First-principles data

According to WC, RuAl2 (space group I4/mmm) has an energy of formation of -0.7 eV/atom.
At the GGA-PBEsol level, NaLiNb2O6 (space group R3) shows a lattice constant a of 5.335 Å, a lattice constant c of 13.80 Å, a density of 4.565 g/cm³ and a mean distance to the nearest neighbour of 1.957 Å.
At the r²SCAN level, Ti3Sn (space group Cmcm) (+2% uniaxial strain along [010]) shows a density of states within about 0.2 eV of the Fermi level of 0.848 states/eV per atom, an energy relative to the unstrained cell of 2.829 meV/atom and a uniaxial stress, positive in tension of 2.889 GPa.
At the GGA-PBEsol level, Ca2BeF6 (space group Immm) shows a density of 3.141 g/cm³, a mean distance to the nearest neighbour of 1.932 Å, a lattice constant a of 4.253 Å, a lattice constant b of 5.172 Å, a lattice constant c of 9.765 Å and a mean distance from the Be site to its 8 nearest neighbours of 2.102 Å.
At the RPBE level, NiAgCu4Al2 (space group R3m) (remark: doubtful: it includes the strain energy of another functional's geometry) shows an energy of formation of -0.1 eV/atom.
At the WC level, CoSi2 (space group P-3m1) (P = 4 GPa) shows a density of states within about 0.2 eV of the Fermi level of 0.532 states/eV per atom and a mean Fermi velocity of 4.473 10⁵ m/s.
According to rev-vdW-DF2, GeBi2As2I2 (space group R-3m) has an energy of formation of -0.3 eV/atom.
At the LAK level, W2IrAg (space group Pmm2) (P = 6 GPa) shows a density of states within about 0.2 eV of the Fermi level of 0.596 states/eV per atom and a mean Fermi velocity of 4.182 10⁵ m/s.
According to MACE-MPA-0+D3(BJ) (machine-learned potential), Mg5Zn3Se8 (space group R3m) has an energy of formation of -1.0 eV/atom.
According to vdW-DF-C09, CdZnSe2 (space group P63mc) (-3% biaxial strain in the (0001) plane) has a mean electron mass of 0.08 m_e.
According to GGA-PBEsol, Cs2AgInCl6 double perovskite (+4.5% (001) biaxial strain, out-of-plane dimension fixed) has a mean distance to the nearest neighbour of 2.785 Å, a shortest distance from Cs to its first shell of neighbours of 3.759 Å and a longest distance from Cs to its first shell of neighbours of 3.837 Å.
At the GGA-PBEsol level, LiGaS2 (space group Cm) shows an energy relative to the Pmn21 order of 29.45 meV/atom.